crystal  symmetry  system  theory  remark  volume change per Sb atom relative to the pure host [Å^3]
Si  Fd$\bar{3}$m, cubic  ordered alloy with Sb substituting for 1 of 16 Si atoms, neutral Si15Sb cell of symmetry F-43m  DFT (r2SCAN)  good to about 1 Å³  10.0